Fe4CoPd3 (P4/mmm, tetragonal); PET-OMat-S (machine-learned potential); bulk modulus 155 GPa
PtCo3Al4 (P4/mmm, tetragonal), uniaxial [110] strain of +1.5%, laterally clamped; r2SCAN; reflectance (589 nm) 45.60 %; n at 589 nm 2.562; optical constant k at λ = 589 nm 2.480; n at 193 nm 2.326; optical constant k at λ = 193 nm 2.236
Y2Rh6Al3B (P-6m2, hexagonal); r2SCAN; average DOS within approximately ±0.4 eV of the Fermi level 0.402 states/eV per atom
K6AsBi (P-6m2), -1% biaxial strain in the (10-10) plane; HSE06; calculated band gap E_g 0.53 eV
Ti2SnPtS8 (P3m1, trigonal), (0001)-plane biaxial strain: -2.4%, cell clamped out of plane; GFN1-xTB (tight binding) (remark: doubtful: it relaxed to a cell whose proportions differ from the given one's by over 8%); calculated band gap E_g 0.00 eV
ordered In0.875Ga0.125Te0.375Se0.625 (P3m1, trigonal); HSE06+D3; calculated band gap E_g 0.73 eV
VCd3 (Pm-3m, cubic); r2SCAN; bulk modulus 72 GPa
CoNiCu5 (Cm, monoclinic); PBEsol; unit-cell parameter a 8.292 Å; b lattice parameter 2.470 Å; c 7.573 Å; density ρ 9.377 g/cm3; mean NN distance 2.470 Å; β (conventional cell) 96.30 degrees
CsSe3 (P-1, triclinic), ε_[001] = +2.4%, uniaxial; PBEsol; average electron effective mass 0.82 m0
Sn2HfF8 (C2/m, monoclinic), +0.75% equibiaxial strain in (001); HSE06; calculated E_g (direct) 5.197 eV
AgAlGeO4 (I-4, tetragonal), -1.2% equibiaxial strain in (001); HSE06; calculated band gap E_g 2.28 eV
TaZnAl2 (P4/mmm); HSE12s; polycrystalline longitudinal sound velocity 5.561 km/s; polycrystalline shear wave velocity 3.256 km/s; θ_D from elastic constants 432.0 K